Relaxed structures from a DFT study of Ca on Ga's site next to Ca on Ga's site in GaN (P63mc)

They can include metastable forms and reference structures, such as a clean host or a free molecule. Learned potentials proposed many of the starting structures, and made any amorphous part.

A periodic cell (Ca2Ga148N150, charge -1, net moment 1 μB), relaxed in HSE06:
300
Lattice="15.9242 0 0 -7.9621 13.7908 0 0 0 15.534" pbc="T T T"
Ga 6.4 1.839 0.002
Ga 9.532 1.842 0
Ga -3.199 7.372 0
Ga 3.202 7.372 0.001
Ga -4.763 10.086 0.002
Ga 4.771 10.089 0.001
N 12.678 1.847 1.948
N 3.413 1.969 1.863
N -1.631 4.645 1.948
N 4.81 4.645 1.948
N 7.936 10.059 1.948
N -6.369 12.608 1.863
N -3.185 12.87 1.945
N 6.429 1.844 1.953
N 9.55 1.844 1.954
N 1.597 4.605 1.958
N 7.968 4.602 1.951
N 11.14 4.6 1.953
N 9.553 7.346 1.951
N -3.193 7.355 1.954
N 0.002 7.358 1.953
N 3.192 7.364 1.957
N 6.374 7.352 1.95
N -4.753 10.058 1.953
N -1.589 10.11 1.952
N 1.594 10.112 1.951
N 4.773 10.102 1.957
N 0.004 12.868 1.952
N 3.182 12.867 1.953
N 6.365 12.862 1.958
N -0.327 2.027 2.053
Ca 1.57 0.932 2.477
Ga 4.823 0.938 2.575
Ga 7.977 0.914 2.595
Ga 11.112 0.912 2.593
Ga 3.233 3.706 2.577
Ga 6.375 3.68 2.58
Ga 9.551 3.68 2.587
Ga 12.728 3.684 2.588
Ga 1.602 6.448 2.589
Ga 7.962 6.435 2.587
Ga 11.143 6.436 2.587
Ga -1.604 6.468 2.593
Ga 4.788 6.453 2.593
Ga -3.174 9.182 2.595
Ga 0.002 9.197 2.585
Ga 3.181 9.195 2.593
Ga 6.36 9.175 2.593
Ga 9.554 9.187 2.58
Ga -4.771 11.902 2.575
Ga 1.59 11.947 2.585
Ga 4.771 11.936 2.589
Ga 7.961 11.895 2.577
Ga -1.596 11.953 2.581
Ga 14.193 0.882 2.653
Ga -0.038 3.815 2.653
N 4.778 0.922 4.54
N 7.963 0.916 4.547
N 11.138 0.917 4.548
N 3.187 3.684 4.544
N 6.37 3.678 4.538
N 9.553 3.677 4.542
N 12.739 3.677 4.547
N -1.596 6.443 4.548
N 1.593 6.441 4.545
N 4.778 6.441 4.547
N 7.961 6.435 4.541
N 11.146 6.436 4.542
N -3.182 9.193 4.547
N 0 9.196 4.54
N 3.181 9.195 4.545
N 6.365 9.189 4.547
N 9.553 9.192 4.538
N -4.78 11.949 4.54
N 4.772 11.947 4.545
N 7.957 11.945 4.544
N -1.593 11.952 4.537
N 1.59 11.95 4.54
N 14.305 0.907 4.588
N -0.003 3.706 4.588
N 1.577 0.928 4.722
Ga -0.01 1.844 5.218
Ga 3.178 1.839 5.2
Ga 6.366 1.838 5.174
Ga 9.548 1.84 5.181
Ga 12.722 1.841 5.201
Ga -1.604 4.61 5.201
Ga 1.605 4.604 5.196
Ga 4.779 4.598 5.175
Ga 7.96 4.597 5.174
Ga 11.143 4.599 5.176
Ga -3.19 7.359 5.181
Ga 0 7.359 5.178
Ga 3.186 7.358 5.179
Ga 6.37 7.354 5.181
Ga 9.553 7.356 5.174
Ga -4.779 10.116 5.174
Ga -1.593 10.116 5.175
Ga 1.59 10.114 5.178
Ga 4.775 10.109 5.179
Ga 7.961 10.11 5.175
Ga -6.374 12.876 5.2
Ga -3.191 12.874 5.167
Ga -0.003 12.869 5.175
Ga 3.181 12.868 5.178
Ga 6.369 12.856 5.196
N 6.373 1.84 7.128
N 9.552 1.84 7.131
N 12.73 1.839 7.148
N -1.598 4.603 7.148
N 1.593 4.599 7.147
N 4.781 4.601 7.128
N 7.962 4.598 7.127
N 11.143 4.599 7.127
N -3.188 7.355 7.131
N -0.001 7.358 7.129
N 3.185 7.357 7.13
N 6.371 7.354 7.132
N 9.553 7.353 7.127
N -4.777 10.109 7.128
N -1.592 10.113 7.128
N 1.591 10.113 7.13
N 4.775 10.111 7.13
N 7.959 10.107 7.128
N -3.185 12.87 7.125
N 0 12.87 7.128
N 3.181 12.869 7.129
N 6.367 12.869 7.147
N 3.197 1.847 7.16
N -0.023 1.851 7.171
N -6.372 12.855 7.16
Ga 1.587 0.922 7.756
Ga 4.781 0.918 7.767
Ga 7.96 0.918 7.762
Ga 11.138 0.916 7.769
Ga 14.327 0.92 7.791
Ga -0.004 3.68 7.791
Ga 3.192 3.681 7.773
Ga 6.37 3.678 7.762
Ga 9.552 3.679 7.766
Ga 12.731 3.681 7.77
Ga -1.594 6.444 7.769
Ga 1.592 6.441 7.766
Ga 4.778 6.436 7.765
Ga 7.962 6.435 7.765
Ga 11.144 6.436 7.766
Ga -3.185 9.195 7.762
Ga -0.001 9.195 7.767
Ga 3.183 9.194 7.766
Ga 6.369 9.192 7.765
Ga 9.554 9.192 7.762
Ga -4.775 11.948 7.767
Ga 4.772 11.949 7.766
Ga 7.962 11.943 7.773
Ga -1.594 11.952 7.761
Ga 1.59 11.951 7.767
N 1.587 0.922 9.727
N 4.785 0.915 9.716
N 7.964 0.917 9.712
N 11.14 0.914 9.715
N 14.332 0.921 9.745
N -0.002 3.676 9.744
N 3.192 3.683 9.718
N 6.372 3.679 9.712
N 9.553 3.678 9.717
N 12.731 3.682 9.713
N -1.592 6.443 9.715
N 1.592 6.445 9.713
N 4.778 6.437 9.716
N 7.962 6.435 9.717
N 11.145 6.435 9.717
N -3.182 9.193 9.712
N 0 9.194 9.718
N 3.183 9.194 9.716
N 6.368 9.191 9.716
N 9.554 9.19 9.712
N -4.77 11.946 9.716
N -1.588 11.949 9.712
N 4.768 11.946 9.713
N 7.96 11.942 9.718
N 1.592 11.95 9.718
Ga 3.19 1.839 10.343
Ga 6.374 1.84 10.348
Ga 12.728 1.843 10.347
Ga -1.603 4.604 10.347
Ga 1.601 4.606 10.344
Ga -4.777 10.108 10.348
Ga -6.368 12.866 10.343
Ga -3.181 12.868 10.348
Ga 6.366 12.858 10.344
Ga 0.005 1.835 10.405
Ga 9.551 1.838 10.353
Ga 4.782 4.599 10.354
Ga 7.962 4.596 10.355
Ga 11.143 4.598 10.358
Ga -3.187 7.357 10.353
Ga 0.001 7.356 10.357
Ga 3.186 7.356 10.354
Ga 6.37 7.354 10.353
Ga 9.554 7.354 10.355
Ga -1.592 10.113 10.353
Ga 1.592 10.113 10.355
Ga 4.776 10.11 10.354
Ga 7.962 10.107 10.354
Ga 0 12.87 10.353
Ga 3.183 12.869 10.357
N 3.211 1.846 12.286
N 6.384 1.844 12.293
N 9.549 1.842 12.3
N 12.71 1.851 12.283
N -1.618 4.615 12.283
N 1.614 4.619 12.277
N 4.788 4.602 12.301
N 7.963 4.598 12.305
N 11.141 4.6 12.309
N -3.191 7.357 12.3
N 0.001 7.356 12.308
N 3.19 7.359 12.302
N 6.372 7.353 12.303
N 9.553 7.352 12.305
N -4.775 10.097 12.293
N -1.591 10.111 12.303
N 1.593 10.112 12.306
N 4.776 10.105 12.302
N 7.963 10.1 12.301
N -6.363 12.844 12.286
N 6.361 12.841 12.277
N -3.176 12.865 12.293
N 0.002 12.87 12.303
N 3.184 12.869 12.308
N 0.006 1.835 12.394
Ga 4.799 0.915 12.928
Ga 7.964 0.919 12.941
Ga 11.136 0.919 12.945
Ga 14.269 0.881 12.918
Ga 0.001 3.75 12.919
Ga 3.188 3.684 12.928
Ga 6.372 3.676 12.943
Ga 9.552 3.677 12.943
Ga 12.737 3.678 12.941
Ga -1.598 6.444 12.945
Ga 1.6 6.443 12.949
Ga 4.779 6.437 12.942
Ga 7.962 6.435 12.941
Ga 11.146 6.437 12.943
Ga -3.184 9.191 12.941
Ga 0 9.194 12.945
Ga 3.186 9.192 12.943
Ga 6.369 9.19 12.942
Ga 9.556 9.191 12.943
Ga -4.763 11.934 12.928
Ga -1.589 11.949 12.944
Ga 4.774 11.941 12.949
Ga 7.957 11.945 12.928
Ga 1.592 11.951 12.945
Ga 1.662 0.878 12.955
N 14.071 0.77 14.804
N -0.002 3.977 14.804
N 1.854 0.768 14.864
N 4.869 0.902 14.862
N 7.97 0.913 14.888
N 11.08 0.912 14.892
N 3.188 3.701 14.871
N 6.375 3.68 14.896
N 9.551 3.68 14.897
N 12.738 3.678 14.899
N 4.784 6.442 14.892
N 7.962 6.435 14.893
N 11.142 6.436 14.897
N -1.62 6.496 14.892
N 1.621 6.494 14.897
N -3.177 9.189 14.888
N 0.002 9.2 14.895
N 3.182 9.195 14.894
N 6.367 9.183 14.892
N 9.554 9.187 14.896
N -4.717 11.88 14.862
N -1.579 11.943 14.894
N 1.587 11.946 14.895
N 4.741 11.897 14.897
N 7.943 11.936 14.871
Ca -0.013 1.845 15.325
Ga 3.298 1.843 15.497
Ga 12.676 1.816 15.515
Ga 4.78 4.603 15.53
Ga 7.961 4.601 15.532
Ga 11.145 4.597 15.531
Ga -1.605 4.661 15.515
Ga 1.604 4.653 15.519
Ga 0.001 7.362 15.525
Ga 6.373 7.352 15.532
Ga 9.55 7.352 15.532
Ga -1.592 10.111 15.529
Ga 1.593 10.112 15.529
Ga 7.958 10.107 15.53
Ga -6.317 12.771 15.497
Ga 6.327 12.832 15.519
Ga -3.178 12.867 15.517
Ga 0.001 12.87 15.529
Ga 3.179 12.866 15.525

A periodic cell (Ca2Ga148N150, charge -2), relaxed in HSE06:
300
Lattice="15.9242 0 0 -7.9621 13.7908 0 0 0 15.534" pbc="T T T"
Ga 6.398 1.838 0.004
Ga 9.537 1.84 0.006
Ga 12.689 1.814 -0.001
Ga 4.775 4.6 0
Ga 7.963 4.6 0.002
Ga 11.151 4.594 0.002
Ga -1.597 4.651 -0.002
Ga -3.195 7.368 0.006
Ga 3.199 7.37 0.006
Ga 6.372 7.353 0.001
Ga 9.552 7.352 0.002
Ga -4.764 10.088 0.004
Ga 4.771 10.093 0.006
Ga 7.958 10.112 0
N 3.441 1.984 1.85
N -6.368 12.576 1.85
N -3.185 12.871 1.947
N 6.438 1.844 1.954
N 9.55 1.842 1.958
N 12.671 1.84 1.955
N 1.595 4.608 1.956
N 4.812 4.649 1.95
N 7.969 4.602 1.954
N 11.14 4.6 1.955
N -1.628 4.654 1.955
N 9.553 7.346 1.954
N -3.191 7.356 1.958
N 0.001 7.362 1.954
N 3.188 7.365 1.96
N 6.373 7.352 1.953
N -4.749 10.05 1.954
N -1.588 10.111 1.954
N 1.592 10.113 1.953
N 4.77 10.105 1.961
N 7.933 10.056 1.95
N 0.003 12.868 1.954
N 3.178 12.866 1.954
N 6.361 12.862 1.956
N -0.201 1.954 2.069
Ca 1.634 0.894 2.554
Ga 4.829 0.944 2.572
Ga 7.983 0.915 2.597
Ga 11.126 0.916 2.594
Ga 14.286 0.942 2.609
Ga -0.044 3.705 2.609
Ga 3.221 3.708 2.569
Ga 6.372 3.681 2.579
Ga 9.556 3.678 2.587
Ga 12.743 3.674 2.579
Ga 1.593 6.434 2.588
Ga 7.961 6.435 2.587
Ga 11.147 6.433 2.587
Ga -1.6 6.454 2.594
Ga 4.784 6.454 2.593
Ga -3.171 9.177 2.597
Ga 0.002 9.195 2.587
Ga 3.18 9.196 2.594
Ga 6.357 9.178 2.593
Ga 9.552 9.188 2.579
Ga -4.773 11.894 2.572
Ga 1.592 11.948 2.587
Ga 7.953 11.904 2.569
Ga -1.597 11.954 2.582
Ga 4.778 11.951 2.588
N 4.782 0.922 4.542
N 3.187 3.684 4.543
N 6.37 3.679 4.54
N 9.552 3.677 4.544
N 12.737 3.678 4.546
N 1.593 6.444 4.547
N 4.778 6.442 4.548
N 7.96 6.436 4.543
N 11.145 6.437 4.544
N 0 9.197 4.543
N 3.18 9.196 4.547
N 6.364 9.189 4.548
N 9.553 9.191 4.54
N -4.778 11.945 4.542
N 1.589 11.949 4.543
N 4.77 11.946 4.547
N 7.957 11.946 4.543
N -1.594 11.952 4.54
N 7.964 0.916 4.551
N 11.132 0.916 4.551
N 14.297 0.906 4.585
N -0.007 3.713 4.585
N -1.597 6.449 4.551
N -3.182 9.193 4.551
N 1.594 0.917 4.798
Ga -0.015 1.847 5.179
Ga 3.186 1.844 5.216
Ga 6.367 1.838 5.174
Ga 9.55 1.839 5.181
Ga 12.728 1.837 5.189
Ga -1.597 4.606 5.189
Ga 1.593 4.598 5.183
Ga 4.774 4.598 5.173
Ga 7.96 4.596 5.174
Ga 11.147 4.596 5.172
Ga -3.188 7.357 5.181
Ga 0 7.357 5.177
Ga 3.183 7.357 5.178
Ga 6.369 7.354 5.181
Ga 9.553 7.356 5.174
Ga -4.779 10.114 5.174
Ga -1.593 10.116 5.176
Ga 1.59 10.114 5.179
Ga 4.775 10.112 5.178
Ga 7.959 10.114 5.173
Ga -6.374 12.866 5.216
Ga -3.193 12.875 5.167
Ga -0.003 12.869 5.176
Ga 3.182 12.87 5.177
Ga 6.368 12.869 5.184
N 6.375 1.84 7.13
N 9.551 1.841 7.133
N 12.726 1.841 7.145
N -1.601 4.606 7.145
N 1.595 4.601 7.144
N 4.783 4.603 7.129
N 7.962 4.598 7.129
N 11.141 4.6 7.127
N -3.189 7.356 7.133
N -0.001 7.359 7.13
N 3.186 7.358 7.131
N 6.371 7.354 7.134
N 9.553 7.353 7.129
N -4.776 10.107 7.13
N -1.592 10.113 7.131
N 1.591 10.113 7.133
N 4.775 10.11 7.131
N 7.959 10.104 7.129
N -3.184 12.87 7.128
N 0 12.87 7.131
N 3.18 12.869 7.13
N 6.367 12.866 7.144
N -0.027 1.853 7.161
N 3.208 1.853 7.174
N -6.371 12.843 7.174
Ga 1.583 0.924 7.734
Ga 4.784 0.918 7.773
Ga 7.962 0.919 7.764
Ga 11.141 0.917 7.766
Ga 14.328 0.923 7.777
Ga -0.006 3.678 7.777
Ga 3.191 3.686 7.774
Ga 6.369 3.678 7.762
Ga 9.553 3.679 7.766
Ga 12.733 3.68 7.765
Ga -1.594 6.441 7.767
Ga 1.591 6.438 7.764
Ga 4.777 6.437 7.765
Ga 7.962 6.435 7.766
Ga 11.144 6.435 7.766
Ga -3.185 9.193 7.764
Ga -0.001 9.194 7.768
Ga 3.184 9.194 7.767
Ga 6.368 9.192 7.765
Ga 9.553 9.192 7.762
Ga -4.773 11.945 7.773
Ga 7.957 11.941 7.774
Ga -1.595 11.952 7.763
Ga 1.591 11.951 7.768
Ga 4.774 11.95 7.764
N 1.589 0.921 9.714
N 4.788 0.914 9.72
N 7.964 0.917 9.715
N 11.139 0.914 9.715
N 14.33 0.919 9.735
N -0.002 3.678 9.735
N 3.192 3.686 9.719
N 6.373 3.679 9.714
N 9.553 3.678 9.718
N 12.73 3.682 9.71
N -1.593 6.444 9.715
N 1.592 6.446 9.712
N 4.778 6.438 9.716
N 7.962 6.435 9.719
N 11.145 6.435 9.718
N -3.182 9.192 9.715
N 0 9.194 9.72
N 3.183 9.194 9.718
N 6.367 9.191 9.716
N 9.554 9.189 9.714
N -4.768 11.944 9.72
N -1.588 11.948 9.714
N 1.591 11.95 9.72
N 4.767 11.946 9.712
N 7.958 11.94 9.719
Ga 3.186 1.838 10.338
Ga 12.73 1.843 10.344
Ga -1.601 4.601 10.344
Ga 1.598 4.605 10.342
Ga -6.369 12.869 10.339
Ga 6.365 12.862 10.342
Ga 0.005 1.835 10.39
Ga 6.374 1.84 10.352
Ga 9.554 1.838 10.355
Ga 4.781 4.599 10.356
Ga 7.962 4.596 10.357
Ga 11.146 4.597 10.359
Ga -3.185 7.355 10.355
Ga 0 7.355 10.359
Ga 3.185 7.356 10.355
Ga 6.369 7.355 10.355
Ga 9.555 7.354 10.357
Ga -4.777 10.107 10.352
Ga -1.592 10.112 10.355
Ga 1.592 10.112 10.358
Ga 4.776 10.112 10.355
Ga 7.962 10.108 10.356
Ga -3.18 12.868 10.353
Ga 0 12.87 10.355
Ga 3.184 12.87 10.358
N 3.21 1.846 12.28
N 6.385 1.844 12.295
N 9.551 1.841 12.302
N 12.713 1.851 12.278
N -1.617 4.613 12.279
N 1.613 4.618 12.273
N 4.789 4.603 12.302
N 7.964 4.598 12.307
N 11.142 4.599 12.309
N -3.189 7.356 12.302
N 0 7.355 12.308
N 3.19 7.359 12.303
N 6.372 7.353 12.305
N 9.554 7.352 12.307
N -4.775 10.096 12.295
N -1.591 10.111 12.306
N 1.593 10.112 12.308
N 4.776 10.106 12.303
N 7.962 10.099 12.302
N -6.364 12.844 12.28
N 6.361 12.842 12.273
N -3.176 12.865 12.295
N 0.002 12.87 12.306
N 3.184 12.87 12.308
N 0.006 1.835 12.368
Ga 4.794 0.917 12.93
Ga 7.965 0.919 12.944
Ga 11.143 0.921 12.95
Ga 14.279 0.887 12.922
Ga 0.001 3.738 12.922
Ga 3.185 3.683 12.927
Ga 6.371 3.677 12.947
Ga 9.555 3.676 12.947
Ga 12.741 3.676 12.946
Ga -1.597 6.437 12.95
Ga 4.778 6.436 12.945
Ga 7.962 6.435 12.945
Ga 11.148 6.435 12.947
Ga -3.184 9.19 12.944
Ga 0 9.192 12.948
Ga 3.187 9.192 12.947
Ga 6.369 9.191 12.945
Ga 9.555 9.191 12.947
Ga -4.767 11.937 12.93
Ga -1.59 11.95 12.948
Ga 7.957 11.948 12.927
Ga 1.594 11.952 12.948
Ga 1.651 0.885 12.955
Ga 1.598 6.438 12.952
Ga 4.777 11.945 12.952
N 1.854 0.768 14.847
N 14.071 0.769 14.795
N -0.001 3.977 14.795
N 4.869 0.902 14.861
N 7.971 0.914 14.891
N 11.084 0.913 14.893
N 3.189 3.702 14.865
N 6.375 3.681 14.898
N 9.551 3.68 14.899
N 12.74 3.677 14.899
N 4.784 6.443 14.894
N 7.962 6.435 14.896
N 11.142 6.436 14.899
N -1.619 6.492 14.893
N 1.621 6.494 14.897
N -3.176 9.187 14.891
N 0.002 9.2 14.897
N 3.182 9.194 14.896
N 6.366 9.183 14.894
N 9.554 9.186 14.898
N -4.717 11.88 14.861
N -1.579 11.943 14.896
N 1.587 11.946 14.897
N 4.74 11.897 14.897
N 7.942 11.935 14.865
Ca -0.018 1.848 15.414
Ga 3.286 1.841 15.498
Ga 1.6 4.646 15.525
Ga 0 7.358 15.528
Ga -1.592 10.111 15.532
Ga 1.593 10.112 15.531
Ga -6.322 12.781 15.498
Ga 6.33 12.839 15.525
Ga -3.181 12.868 15.518
Ga 0.002 12.871 15.532
Ga 3.182 12.869 15.528

A periodic cell (Ca2Ga148N150, charge -1, net moment 1 μB), relaxed in DD-r2SCAN (18.4% exact exchange):
300
Lattice="15.8551 0 0 -7.9275 13.7309 0 0 0 15.4707" pbc="T T T"
Ga 6.372 1.832 0.005
Ga 9.49 1.834 0.003
Ga 7.927 4.582 0
Ga 11.096 4.578 -0.001
Ga -3.186 7.341 0.003
Ga 3.188 7.341 0.003
Ga 6.346 7.321 0
Ga 9.509 7.321 0
Ga -4.742 10.042 0.005
Ga 4.75 10.045 0.003
N 6.401 1.836 1.947
N 9.508 1.837 1.948
N 12.622 1.839 1.942
N 3.401 1.962 1.856
N -1.624 4.626 1.942
N 4.79 4.626 1.942
N 7.934 4.582 1.945
N 11.091 4.581 1.946
N -3.179 7.324 1.948
N 0.002 7.327 1.946
N 6.346 7.32 1.944
N 9.511 7.315 1.945
N -4.732 10.015 1.947
N 7.901 10.016 1.942
N -1.582 10.067 1.945
N 1.587 10.068 1.944
N -6.341 12.55 1.856
N -3.17 12.815 1.938
N 0.004 12.813 1.945
N 3.169 12.812 1.946
N -0.336 2.025 2.036
N 1.591 4.586 1.952
N 3.178 7.332 1.951
N 4.752 10.058 1.951
N 6.337 12.806 1.952
Ca 1.553 0.934 2.458
Ga 4.802 0.933 2.567
Ga 7.942 0.911 2.586
Ga 11.063 0.909 2.584
Ga 14.129 0.877 2.643
Ga 3.219 3.691 2.569
Ga 6.347 3.665 2.571
Ga 9.51 3.664 2.578
Ga 12.672 3.668 2.579
Ga -0.037 3.802 2.643
Ga -1.597 6.441 2.584
Ga 1.595 6.421 2.581
Ga 4.767 6.425 2.584
Ga 7.927 6.408 2.578
Ga 11.094 6.409 2.578
Ga -3.16 9.143 2.586
Ga 6.332 9.135 2.584
Ga 9.513 9.148 2.571
Ga 0.003 9.158 2.576
Ga 3.167 9.156 2.584
Ga 7.926 11.843 2.569
Ga -4.749 11.852 2.567
Ga -1.588 11.902 2.572
Ga 1.583 11.896 2.576
Ga 4.75 11.884 2.581
N 4.758 0.918 4.523
N 7.929 0.913 4.531
N 11.09 0.914 4.53
N 3.174 3.669 4.527
N 6.343 3.663 4.521
N 9.512 3.662 4.525
N 12.684 3.661 4.53
N -1.589 6.416 4.53
N 1.587 6.414 4.528
N 4.758 6.414 4.53
N 7.927 6.408 4.524
N 11.098 6.408 4.525
N 6.337 9.15 4.53
N -3.168 9.154 4.531
N 0 9.156 4.523
N 3.167 9.156 4.528
N 9.512 9.152 4.521
N -4.758 11.897 4.523
N -1.586 11.9 4.52
N 1.583 11.899 4.523
N 4.752 11.896 4.528
N 7.922 11.894 4.527
N 14.243 0.903 4.569
N -0.003 3.69 4.569
N 1.57 0.924 4.701
Ga -3.177 12.819 5.148
Ga -0.011 1.837 5.198
Ga 3.164 1.831 5.178
Ga 6.339 1.831 5.155
Ga 9.507 1.832 5.162
Ga 12.667 1.834 5.182
Ga -1.597 4.59 5.182
Ga 1.598 4.584 5.176
Ga 4.758 4.578 5.156
Ga 7.925 4.577 5.155
Ga 11.094 4.579 5.156
Ga -3.176 7.328 5.162
Ga 0 7.328 5.159
Ga 3.173 7.326 5.16
Ga 6.343 7.322 5.162
Ga 9.511 7.324 5.155
Ga -4.759 10.072 5.155
Ga -1.586 10.073 5.156
Ga 1.583 10.07 5.159
Ga 4.755 10.066 5.16
Ga 7.927 10.067 5.156
Ga -6.346 12.821 5.178
Ga -0.003 12.814 5.156
Ga 3.167 12.813 5.159
Ga 6.342 12.801 5.176
N -0.023 1.844 7.143
N 3.183 1.84 7.131
N 6.345 1.833 7.1
N 9.511 1.833 7.104
N 12.675 1.832 7.12
N -1.591 4.584 7.12
N 1.585 4.58 7.12
N 4.76 4.582 7.101
N 7.928 4.578 7.1
N 11.094 4.579 7.1
N -3.174 7.324 7.104
N -0.001 7.327 7.101
N 3.172 7.325 7.103
N 6.343 7.322 7.105
N 9.512 7.322 7.1
N -4.757 10.065 7.1
N -1.585 10.07 7.1
N 1.584 10.07 7.103
N 4.755 10.067 7.103
N 7.925 10.063 7.101
N -6.344 12.8 7.131
N -3.171 12.815 7.098
N 0 12.814 7.1
N 3.167 12.814 7.101
N 6.34 12.814 7.12
Ga 1.58 0.918 7.726
Ga 4.76 0.915 7.737
Ga 7.926 0.915 7.732
Ga 11.09 0.912 7.739
Ga 3.178 3.665 7.742
Ga 6.343 3.662 7.732
Ga 9.511 3.663 7.736
Ga 12.676 3.666 7.74
Ga -1.587 6.416 7.739
Ga 1.585 6.413 7.736
Ga 4.757 6.409 7.735
Ga 7.928 6.407 7.736
Ga 11.096 6.409 7.736
Ga -3.171 9.156 7.732
Ga -0.001 9.156 7.737
Ga 3.17 9.155 7.737
Ga 6.341 9.153 7.735
Ga 9.512 9.153 7.732
Ga -4.754 11.897 7.737
Ga -1.587 11.901 7.732
Ga 1.583 11.9 7.737
Ga 4.751 11.897 7.736
Ga 7.928 11.892 7.742
Ga 14.265 0.917 7.761
Ga -0.004 3.664 7.761
N 1.58 0.918 9.689
N 4.764 0.912 9.677
N 7.929 0.913 9.674
N 11.091 0.911 9.677
N 14.27 0.917 9.707
N -0.002 3.66 9.707
N 3.178 3.667 9.679
N 6.345 3.664 9.674
N 9.512 3.662 9.678
N 12.676 3.666 9.674
N -1.585 6.416 9.677
N 1.585 6.418 9.674
N 4.757 6.41 9.678
N 7.928 6.407 9.679
N 11.097 6.408 9.678
N -3.169 9.153 9.674
N 0 9.155 9.68
N 3.169 9.155 9.678
N 6.34 9.152 9.678
N 9.513 9.15 9.674
N -4.75 11.895 9.677
N -1.582 11.898 9.674
N 1.585 11.899 9.68
N 4.748 11.895 9.674
N 7.926 11.891 9.679
Ga 3.176 1.832 10.302
Ga 6.346 1.832 10.307
Ga 9.51 1.831 10.312
Ga 12.672 1.836 10.306
Ga -1.596 4.585 10.306
Ga 1.594 4.586 10.302
Ga 4.762 4.579 10.313
Ga 7.927 4.577 10.314
Ga 11.095 4.579 10.318
Ga -3.173 7.325 10.312
Ga 0.001 7.325 10.317
Ga 3.172 7.325 10.313
Ga 6.342 7.323 10.313
Ga 9.513 7.323 10.314
Ga -4.756 10.065 10.307
Ga -1.586 10.07 10.312
Ga 1.585 10.069 10.315
Ga 4.755 10.067 10.313
Ga 7.928 10.064 10.313
Ga -6.34 12.81 10.302
Ga -3.167 12.813 10.308
Ga 0 12.815 10.312
Ga 3.17 12.814 10.317
Ga 6.338 12.803 10.302
Ga 0.005 1.828 10.365
N 3.198 1.838 12.237
N 6.357 1.837 12.244
N 12.654 1.844 12.233
N -1.612 4.596 12.233
N 1.608 4.6 12.227
N -4.755 10.053 12.244
N -6.335 12.788 12.237
N -3.162 12.81 12.244
N 6.333 12.784 12.227
N 0.006 1.827 12.349
N 9.508 1.834 12.251
N 4.768 4.583 12.252
N 7.929 4.579 12.257
N 11.093 4.58 12.26
N -3.177 7.326 12.251
N 0.001 7.324 12.259
N 3.177 7.328 12.253
N 6.344 7.322 12.254
N 9.512 7.321 12.257
N -1.584 10.068 12.255
N 1.586 10.069 12.258
N 4.755 10.062 12.253
N 7.928 10.057 12.252
N 0.002 12.815 12.255
N 3.17 12.814 12.259
Ga 1.656 0.874 12.904
Ga 4.779 0.912 12.877
Ga 7.929 0.915 12.89
Ga 11.087 0.916 12.894
Ga 14.205 0.876 12.866
Ga 0.001 3.737 12.866
Ga 3.174 3.669 12.876
Ga 6.344 3.661 12.892
Ga 9.511 3.661 12.893
Ga 12.682 3.663 12.89
Ga -1.592 6.417 12.894
Ga 1.593 6.416 12.898
Ga 4.759 6.409 12.891
Ga 7.928 6.408 12.891
Ga 11.097 6.409 12.893
Ga -3.17 9.152 12.89
Ga 0 9.154 12.894
Ga 3.172 9.153 12.893
Ga 6.341 9.151 12.891
Ga 9.515 9.152 12.892
Ga -4.742 11.882 12.877
Ga -1.583 11.898 12.893
Ga 1.585 11.899 12.894
Ga 4.753 11.889 12.898
Ga 7.923 11.893 12.876
N 14.001 0.763 14.742
N -0.002 3.97 14.742
N 1.85 0.762 14.805
N 4.849 0.899 14.803
N 7.935 0.91 14.829
N 11.031 0.909 14.833
N 3.175 3.686 14.811
N 6.347 3.665 14.837
N 9.509 3.665 14.838
N 12.683 3.662 14.84
N 4.764 6.415 14.833
N 7.928 6.407 14.834
N 11.093 6.409 14.838
N -1.614 6.47 14.833
N 1.615 6.467 14.838
N -3.163 9.15 14.829
N 6.339 9.144 14.833
N 9.513 9.147 14.837
N 0.002 9.161 14.836
N 3.168 9.155 14.834
N -4.696 11.828 14.803
N 4.719 11.845 14.838
N -1.572 11.892 14.834
N 1.58 11.894 14.836
N 7.908 11.885 14.811
Ca -0.016 1.84 15.248
Ga 3.285 1.836 15.436
Ga -6.29 12.714 15.436
Ga 12.62 1.809 15.455
Ga -1.599 4.643 15.455
Ga 1.599 4.634 15.457
Ga 4.759 4.584 15.469
Ga 0.001 7.33 15.463
Ga -1.585 10.068 15.468
Ga 1.586 10.069 15.467
Ga 7.923 10.063 15.469
Ga -3.164 12.811 15.456
Ga 0.001 12.815 15.468
Ga 3.165 12.811 15.463
Ga 6.299 12.775 15.457
